First-principles data

[LDA] Al2TeSe4 in I4/m (remark: doubtful: the k-points may have missed a band edge, or a crossing of bands): conduction-band effective mass = 0.91 m₀